Formula & System & Functional & Remark & Result \\
\hline
Ti-decorated Σ13 [001](510) symmetrical tilt boundary in fcc copper & substituting for Cu, 1.02 solute atoms per nm² & LDA + Landauer transport & the same calculation in r2SCAN missed its lab check on pure metals' clean boundaries; what a magnetic solute adds depends strongly on the functional; the functionals differ on the solute's moment; may not be converged; its magnetic state is unsure & solute contribution to the specific grain boundary resistance 0.137 fΩ m²; areal resistance 0.246 fΩ m²; mean electron reflection probability 21.8 %; area-normalised Landauer conductance, G/A 0.8863 ×10¹⁵ S/m² \\
W at the symmetric (11-22)[1-100] tilt GB in Ru (hcp) & substituting for Ru, 1.06 solute atoms per nm² & LAK + Landauer transport & the same calculation in r2SCAN missed its lab check on pure metals' clean boundaries; may not be converged & solute contribution to the specific grain boundary resistance 0.042 fΩ m²; areal resistance 0.435 fΩ m²; mean electron reflection probability 42.3 %; area-normalised Landauer conductance, G/A 0.9721 ×10¹⁵ S/m² \\
W solute at the bcc Mo Σ7 (321)[-111] STGB & substituting for Mo, 5.38 solute atoms per nm² & r2SCAN + Landauer transport & this method missed its lab check on pure metals' clean boundaries; the solute hardly binds there; the solute's site lies off the boundary plane; may not be converged & solute contribution to the specific grain boundary resistance 0.039 fΩ m²; areal resistance 0.806 fΩ m²; mean electron reflection probability 49.0 %; area-normalised Landauer conductance, G/A 0.6078 ×10¹⁵ S/m² \\
N solute at the 52.2° asymmetric (3 -4 0)/(2 -11 10) boundary, Σ75, in FCC Rh & lowest arrangement found, 3.69 solute atoms per nm² & LAK + Landauer transport & the same calculation in r2SCAN missed its lab check on pure metals' clean boundaries; the solute changed the boundary's structure; a lower structure may exist & solute contribution to the specific grain boundary resistance 0.097 fΩ m²; areal resistance 0.499 fΩ m²; average electron reflection coefficient, incident from the (3 -4 0) grain 54.1 %; average electron reflection coefficient, incident from the (2 -11 10) grain 53.7 %; area-normalised Landauer conductance, G/A 1.080 ×10¹⁵ S/m² \\